crystal  space group  system  functional  remark  result
RuCoCu2Al4  P4mm  Cd substituting for Al (next to 6 Al, 4 Co and 4 Cu), 1 in 16  r2SCAN  -  substitution energy 1.71 eV
Ba6Ni5O15  R32, #155  Vac_Ni[0] defect (site 1 of 3), 26-atom cell  SOGGA  -  net spin moment of the cell 1.999 μB; largest spin moment on one atom 0.213 μB
Ti2Mn2Ir2ZnAl  P-4m2  neutral Al vacancy, 32-atom cell  r2SCAN+rVV10  doubtful  density of states within about 0.4 eV of the Fermi level 0.618 states/eV per atom; spin polarisation near the Fermi level -4.94 %; net spin moment of the cell 29.79 μB; largest spin moment on one atom 3.949 μB
LaIrSbO6  P312, #149  -  PBEsol  -  elastic constant C13 106.0 GPa; elastic constant C33 159.4 GPa; elastic constant C44 58.22 GPa; largest spin moment on one atom 0.509 μB; Poisson's ratio (Hill average) 0.344; longitudinal speed of sound in a polycrystal 5.372 km/s
MoCoPt14  P4/mmm, #123  -  r2SCAN+rVV10  -  density of states within about 0.4 eV of the Fermi level 1.044 states/eV per atom; spin polarisation near the Fermi level -2.41 %; largest spin moment on one atom 2.346 μB
VPtGa  I4mm, #107  -  PBEsol+DMFT  -  theoretical band gap 0.00 eV
ordered Cd0.375Zn0.625Te  Pmm2, #25  Cl_Te defect (site 5 of 6), 1 in 16  PBEsol  doubtful  substitution energy 0.22 eV
Ru4RhPt3  P4mm, #99  -  HSE06  doubtful: it includes the strain energy of another functional's geometry  formation energy 0.04 eV per atom
Mo12CoIr3  Fm-3, #202  -  PBEsol  -  formation energy -0.06 eV per atom
SrPtIn  P-62m, #189  -  SevenNet-0 (machine-learned potential)  -  lowest optical phonon at the zone centre (negative if imaginary) 59.56 cm⁻¹
ordered Hf0.8Zr0.2C (110) surface  I4/mmm, #139  9.2 Å film  r2SCAN  -  mean distance to the nearest neighbour 2.276 Å; distance between the film's outermost nuclei 7.001 Å; shortest distance between two atoms 2.226 Å
Sr5As3  P63/mcm, #193  -  r2SCAN  -  density of states within about 0.4 eV of the Fermi level 0.246 states/eV per atom